Compound & Symmetry & System & Method & Remark & ω_max(Γ) [cm^-1] \\
\hline
CuMoZr2 & P4/mmm, tetragonal & in the Zr2MoAu lattice & DFT (PBEsol) & doubtful; without LO-TO splitting & 208 \\